DFT results

clean Si(001)-2×1 with a lateral cell of four dimers, reaction Si2H6(g) → Si2H5* + H* (dissociative adsorption) at the two atoms of one dimer (bare Si and bare Si), periodic surface cell, 1.18 nm²
functional: transition-state theory on r2SCAN+rVV10
remark: this method missed its lab check on barriers
log10 r (r in s⁻¹ per free site), from the gas phase at 1 Torr and 400 °C: 4.2
log10 r (r in s⁻¹ per free site), from the gas phase at 1 Torr and 600 °C: 3.5
log10 r (r in s⁻¹ per free site), from the gas phase at 1 Torr and 800 °C: 3.2
log10 r (r in s⁻¹ per free site), from the gas phase at 1 Torr and 1000 °C: 2.9
log10 of the surface reaction rate constant in s⁻¹, starting from the adsorbed state, at 400 °C: 11.4
log10 of the surface reaction rate constant in s⁻¹, starting from the adsorbed state, at 600 °C: 11.5

α-cristobalite SiO$_2$(101) with 4.9 × 10¹⁴ F atoms per cm², ligand transfer F* + Hacac → acac* + HF, which hands acac to a top Si atom (originally bonded to 3 O and 1 F), 1.63 nm^2 surface supercell
functional: transition-state theory on ωB97M-V//r2SCAN+rVV10 with a CCSD(T) cluster correction
remark: r2SCAN+rVV10 missed its lab check on barriers; the products lie above the transition state
log10 r (r in s⁻¹ per free site) from the gas phase at 1 Torr, 150 °C: -10.1
log10 r (r in s⁻¹ per free site) from the gas phase at 1 Torr, 250 °C: -8.3
log10 r (r in s⁻¹ per free site) from the gas phase at 1 Torr, 350 °C: -7.0
log10 of the surface reaction rate constant in s⁻¹ at 150 °C, from the adsorbed state: -3.8
log10 of the surface reaction rate constant in s⁻¹ at 250 °C, from the adsorbed state: -0.8
log10 of the surface reaction rate constant in s⁻¹ at 350 °C, from the adsorbed state: 1.2

LaF3(0001), ligand transfer F* + Si(CH3)4 → CH3* + SiF(CH3)3, which hands CH3 to a top La atom (originally bonded to 9 F), 1.33 nm² cell
functional: transition-state theory on rev-vdW-DF2//r2SCAN+rVV10
remark: r2SCAN+rVV10 missed its lab check on barriers
log10 r (r in s⁻¹ per free site) from the gas phase at 1 Torr, 150 °C: -21.0
log10 r (r in s⁻¹ per free site) from the gas phase at 1 Torr, 250 °C: -16.8
log10 r (r in s⁻¹ per free site) from the gas phase at 1 Torr, 350 °C: -14.0
log10 of the surface reaction rate constant in s⁻¹ at 150 °C, from the adsorbed state: -13.1
log10 of the surface reaction rate constant in s⁻¹ at 250 °C, from the adsorbed state: -8.3
log10 of the surface reaction rate constant in s⁻¹ at 350 °C, from the adsorbed state: -5.1

4H-SiC(0001) with bilayer-height steps and H termination away from the reaction site, reaction C2H4(g) → C2H4* (addition to dangling bonds; one C atom bonds to each site) at two neighbouring atoms of a step's edge (bare C and bare C), periodic surface cell, 2.62 nm²
functional: transition-state theory on r2SCAN+rVV10
remark: this method missed its lab check on barriers; a spin crossing wasn't calculated; a structure isn't fully relaxed; its electronic state is in doubt
log10 r (r in s⁻¹ per free site), from the gas phase at 1 Torr and 1100 °C: 2.0
log10 r (r in s⁻¹ per free site), from the gas phase at 1 Torr and 1350 °C: 2.2
log10 r (r in s⁻¹ per free site), from the gas phase at 1 Torr and 1600 °C: 2.3

clean Ge(001)-2x1, reaction PH3(g) → PH2* + H* (dissociative adsorption; PH2 goes to the Ga atom and H to the Ge atom) at the two atoms of one dimer (bare Ge and bare Ga), periodic surface cell, 2.56 nm²
functional: transition-state theory on RPBE//r2SCAN+rVV10
remark: r2SCAN+rVV10 missed its lab check on barriers
log10 r (r in s⁻¹ per free site), from the gas phase at 1 Torr and 300 °C: -3.6
log10 r (r in s⁻¹ per free site), from the gas phase at 1 Torr and 400 °C: -2.6
log10 r (r in s⁻¹ per free site), from the gas phase at 1 Torr and 500 °C: -1.9

β-Si$_3$N$_4$(0001) with NH$_2$ and NH coverages of 6.0 and 6.0 nm⁻², etch step (*N)2(*NH)SiH + HF(g) → (*N)2SiHF···*NH2 (HF adding across the Si-N back bond (to *NH)), supercell cross-section 1.50 nm²
functional: transition-state theory on r2SCAN+rVV10
remark: this method missed its lab check on barriers; a higher saddle may lie on the way
log₁₀ of the barrier-crossing rate (s⁻¹ per free site) from the gas phase at 250 °C and 1 Torr: -1.8
log₁₀ of the barrier-crossing rate (s⁻¹ per free site) from the gas phase at 600 °C and 1 Torr: -0.1
log10 k (k in s⁻¹, reaction from the adsorbed state, 25 °C): -7.9
log10 k (k in s⁻¹, reaction from the adsorbed state, 250 °C): 0.8
log10 k (k in s⁻¹, reaction from the adsorbed state, 600 °C): 5.4

Cl-covered Ge(111), reaction SiCl2(g) + Cl* → SiCl3* (insertion in a surface bond) at a surface Ge atom, 1.25 nm² cell
functional: transition-state theory on HSE06-D3(BJ)//r2SCAN+rVV10
remark: not checked against measurements
log10 r (r in s⁻¹ per free site), from the gas phase at 1 Torr and 300 °C: -0.4
log10 r (r in s⁻¹ per free site), from the gas phase at 1 Torr and 400 °C: -0.2
log10 r (r in s⁻¹ per free site), from the gas phase at 1 Torr and 500 °C: -0.1
log10 of the surface reaction rate constant in s⁻¹, starting from the adsorbed state, at 300 °C: 7.5
log10 of the surface reaction rate constant in s⁻¹, starting from the adsorbed state, at 400 °C: 8.0
log10 of the surface reaction rate constant in s⁻¹, starting from the adsorbed state, at 500 °C: 8.4

clean Si$_{0.5}$Ge$_{0.5}$(001)-(2×1) strained to Si (−2.0%), reaction SiH4(g) → SiH3* + H* (dissociative adsorption) at the two atoms of one dimer (bare Si and bare Si), periodic surface cell, 2.36 nm²
functional: transition-state theory on rev-vdW-DF2//r2SCAN+rVV10
remark: r2SCAN+rVV10 missed its lab check on barriers; one random arrangement of the alloy
log10 r (r in s⁻¹ per free site), from the gas phase at 1 Torr and 400 °C: 1.9
log10 r (r in s⁻¹ per free site), from the gas phase at 1 Torr and 600 °C: 2.2
log10 r (r in s⁻¹ per free site), from the gas phase at 1 Torr and 800 °C: 2.4
log10 r (r in s⁻¹ per free site), from the gas phase at 1 Torr and 1000 °C: 2.6
log10 of the surface reaction rate constant in s⁻¹, starting from the adsorbed state, at 400 °C: 8.8
log10 of the surface reaction rate constant in s⁻¹, starting from the adsorbed state, at 600 °C: 9.6